First-principles data

formula; space group; system; theory; remark; result
chalcopyrite cadmium germanium phosphide; I4̄2d, #122; Te dopant on a P site, substituted fraction x = 1/16; DFT-PBEsol; -; ΔE_sub 1.0 eV
Ti4Co; I4/m; (100) surface, 7.0 Å film; DFT-r2SCAN; -; theoretical Eg 0.0 eV
InGa3V4O16; C2; -; SCAN+rVV10; doubtful: it includes the strain energy of another functional's geometry; mixing energy relative to InVO₄ and GaVO₄ in the P2/c structure 13.37 meV per atom
AuCu₂Sn₃; R3̄, #148; -; DFT-r2SCAN; -; electronic density of states near the Fermi level (within about 0.4 eV) 0.313 states/eV per atom